DFT results

formula  case  theory  remark  segregation energy from a substitutional site in bulk Ru (negative if bound) (most stable site) [eV]
Ge at the (11-24)[1-100] symmetric tilt grain boundary in hcp Ru  one solute atom per 0.65 nm²  DFT (PBEsol)  the same calculation in r2SCAN missed its lab check  -1.08